Computed values

BaTiAs2O8 [P-3] by r2SCAN -> electron mass m* in the basal (ab) plane 2.4 m_0, electron mass parallel to the c-axis 23 m_0
AlC4N2H4Br3 [C2/c] by r2SCAN+rVV10 -> elastic modulus c46 -2.5 GPa
BaAuIn4 [Cmcm] by r2SCAN -> reflectance at 450 nm 64 %, reflectance at 550 nm 67 %, reflectance at 633 nm 71 %, reflectance at 650 nm 72 %
Zn2CaSr [R3m] by r2SCAN -> Vzz at the Sr nucleus -0.22 ×10²¹ V/m², η of the EFG at Sr 0.00, modulus of the strontium nuclear quadrupole coupling e²Qq/h 1.62 MHz, highest nuclear quadrupole resonance frequency of strontium 0.270 MHz, Vzz at the Ca nucleus 0.90 ×10²¹ V/m², η of the EFG at Ca 0.00